DFT results

hafnium-doped GeO2 in the rutile (P42/mnm) structure (Hf on 2.08% of Ge sites, 7.5×10²⁰ Hf atoms per cm³) (periodic dopants in charge state q = 0, undoped lattice parameters from r2SCAN, w/o SOC) was studied in LAK on r2SCAN geometries (remark: not checked against measurements), where its E_V(doped) − E_V(undoped) with the host cores aligned equals -0.006 eV, its remaining spectral weight at the top of the valence band equals 99 %, its Hf contribution to the valence band maximum equals 0.0 %, its ΔE_C on doping (host-core aligned) equals 0.104 eV, its CBM spectral weight equals 97 % and its projection of the CBM state onto Hf equals 0.3 %.

Within r2SCAN+rVV10, (Sr, W) co-doped monoclinic Hf0.5Zr0.5O2 (P21/c) with 3.12% Sr and 3.12% W on the cation sites (unstressed, disorder represented by a single Hf15Zr15SrWO64 quasirandom cell) is found to have a monoclinic angle β of 99.0 deg and a volume per cation site of 34.77 Å³.

Hf on Y's site next to N on O's site in cubic Y2O3 (space group Ia-3) (in its lowest form at each charge) was studied in hybrid DFT (HSE06) (remark: its two charges lie on unlike sites or axes; not checked against measurements), where its charge-state transition level (0/-) referenced to the VBM equals 5.46 eV, its pressure coefficient of ε(0/-1) − E_V equals 22 meV/GPa and its pressure coefficient of E_C − ε(0/-1) equals 7 meV/GPa.

Within r2SCAN+rVV10, the reaction Ga(C2H5)3(g) → Ga(C2H5)2* + C2H5* (dissociative adsorption) at two atoms of one trimer (bare As and bare As) on clean GaAs(111)B-2×2 (1.66 nm² cell) (remark: other bonds change too) is found to have a change in zero-point energy from the separated reactants to the product of 0.04 eV.

single Re atom on freestanding 1H-phase MoSe2 monolayer with two Se vacancies on opposite faces at nearest sites (initial adsorption site, periodic layer of 79 atoms per supercell) was studied in HSE06+rVV10 on r2SCAN+rVV10 geometries, where its E_HOMO − E_vac (atom side) equals -5.12 eV and its LUMO energy relative to the vacuum level on the atom's side equals -4.48 eV.

Within DFT (r2SCAN), an In atom (bonded to 5 O; 3.94 Å from the defect) at interstitial H (charge +1; as a hydroxyl; nearest metals Ga at 2.5 Å, Zn at 2.6 Å, Zn at 2.8 Å, In at 2.9 Å and In at 2.9 Å) in amorphous mixed oxide of indium, gallium and zinc in the atomic proportions 2:3:1 (remark: not checked against measurements; a learned potential made the glass; without the cell's charged background, about 0.2 eV higher per unit of positive charge; with the core hole its sign may differ) is found to have an initial-state contribution to the In 1s binding energy shift from the average over In atoms in the defect-free film of -0.13 eV and an initial-state ΔBE(In 1s) vs. the same atom without the defect of 0.05 eV.

S on a lattice site in diamond cubic silicon (space group Fd-3m, cubic) (charge +1, spin 1/2, about Td symmetry, nucleus: Si with 4 Si at 2.35 to 2.36 Å, 3.86 Å from the atom with the most spin, mean of 12 alike) was studied in PBEsol on HSE06 geometries, where its atomic spin population (Voronoi partitioning) equals 0.006 electrons.

The reaction N-H* + SiHMe(OEt)2 → N-SiHMe(OEt)* + EtOH (first ligand exchange) on β-Si3N4(0001) with 6.0 NH2 and 6.0 NH per nm² (1.50 nm² cell) was studied in HSE06-D3(BJ)//r2SCAN+rVV10 with a ωB97M-V cluster correction (remark: r2SCAN+rVV10 missed its lab check on barriers; a higher saddle may lie on the way), where its activation energy E_a measured from the adsorbed state equals 1.39 eV, its ΔE‡ relative to separated reactants equals 0.65 eV, its ΔE‡_rev (adsorbed products → TS) equals 0.83 eV and its overall energy barrier including desorption (largest rise from any state to a subsequent one) equals 1.39 eV.